Calculated properties

Task: estimate the r2SCAN+U result for FeCrF6 (R-3).
Answer: maximum local magnetic moment 4.10 μB, μ0M 0.24 T and E(lowest non-FM order) − E(FM) -34 meV per magnetic atom

Q: What does r²SCAN give for CaNiO2 (R-3m)?
A: The maximum local magnetic moment is 1.64 μB, the μ0M is 0.00 T and the E(lowest non-FM order) − E(FM) is -2 meV per magnetic atom.

Q: What does r2SCAN+U give for KFe3Ti3NbO12 (R3) (remark: the magnetic order is undecided)?
A: The maximum local magnetic moment is 3.44 μB, the μ0M is 0.65 T and the E(lowest non-FM order) − E(FM) is 0.0 meV per magnetic atom.

Q: What does r²SCAN give for SrMnSn (P4/nmm)?
A: The maximum local magnetic moment is 4.23 μB, the μ0M is 0.00 T and the E(lowest non-FM order) − E(FM) is -197 meV per magnetic atom.

Task: estimate the r²SCAN result for CaPr2Ni2 (R-3m) (remark: 4f moments left out; the magnetic order is undecided).
Answer: maximum local magnetic moment 0.15 μB, μ0M 0.00 T, absolute spin polarisation at the Fermi level 0.00 % and E(lowest non-FM order) − E(FM) -1 meV per magnetic atom

Q: What does r²SCAN give for CaMgCoH6 (F-43m)?
A: The maximum local magnetic moment is 0.46 μB, the μ0M is 0.00 T, the absolute spin polarisation at the Fermi level is 0.00 % and the E(lowest non-FM order) − E(FM) is -13 meV per magnetic atom.

Q: What does r²SCAN give for TiVAlN (P6_3mc)?
A: The maximum local magnetic moment is 0.65 μB, the μ0M is 0.00 T, the absolute spin polarisation at the Fermi level is 0.00 % and the E(lowest non-FM order) − E(FM) is -5 meV per magnetic atom.

Q: What does r²SCAN give for CrMnSi4 (P6222)?
A: The maximum local magnetic moment is 1.48 μB, the μ0M is 0.00 T, the absolute spin polarisation at the Fermi level is 0.00 % and the E(lowest non-FM order) − E(FM) is -23 meV per magnetic atom.

Task: estimate the r²SCAN result for Fe3Te (P4/nmm) (remark: the magnetic order is undecided).
Answer: maximum local magnetic moment 2.96 μB, μ0M 1.34 T, absolute spin polarisation at the Fermi level 50 % and E(lowest non-FM order) − E(FM) 0.0 meV per magnetic atom

Task: estimate the r2SCAN+U result for KNaMo2O4 (C2/m).
Answer: maximum local magnetic moment 1.74 μB, μ0M 0.00 T and E(lowest non-FM order) − E(FM) -80 meV per magnetic atom

Task: estimate the r2SCANh result for FeCrWO6 (P312).
Answer: maximum local magnetic moment 3.95 μB, μ0M 0.26 T and E(lowest non-FM order) − E(FM) -81 meV per magnetic atom

Task: estimate the r²SCAN result for Ta2Fe3Co (P6_3/mmc).
Answer: maximum local magnetic moment 2.48 μB, μ0M 1.19 T, absolute spin polarisation at the Fermi level 3 % and E(lowest non-FM order) − E(FM) 9 meV per magnetic atom

Task: estimate the r²SCAN result for TbFe6Ge4 (R-3m) (remark: 4f moments left out).
Answer: maximum local magnetic moment 2.76 μB, μ0M 0.00 T, absolute spin polarisation at the Fermi level 0.00 % and E(lowest non-FM order) − E(FM) -16 meV per magnetic atom

Q: What does r2SCAN+U give for Cu5ZnPt2O8 (Cmmm)?
A: The maximum local magnetic moment is 0.68 μB, the μ0M is 0.00 T and the E(lowest non-FM order) − E(FM) is -22 meV per magnetic atom.

Task: estimate the r²SCAN result for rutile-type RuO2.
Answer: maximum local magnetic moment 0.75 μB, μ0M 0.00 T, absolute spin polarisation at the Fermi level 0.00 % and E(lowest non-FM order) − E(FM) -30 meV per magnetic atom

Task: estimate the r2SCAN+U result for Be19CrO20 (P-3m1).
Answer: maximum local magnetic moment 2.91 μB, μ0M 0.00 T, absolute spin polarisation at the Fermi level 0.00 % and E(lowest non-FM order) − E(FM) -352 meV per magnetic atom